Formula, Space group, Method, Cell volume per atom [Å³/atom]
In2AlSb3, Imm2, PBEsol, 33